Computed values

Experiment gives P2 Zn3 (P42/nmc) a formation enthalpy of -38 kcal/mol (298 K). SevenNet-0 (machine-learned potential) gives P2 Zn3 (Pn-3m) a formation enthalpy of -0.05 eV/atom.
In experiments on InAs (cubic, F-43m), the formation enthalpy is -58 kJ/mol. PBE+D3(BJ) predicts that NaCl-type InAs has a formation enthalpy of -0.06 eV/atom.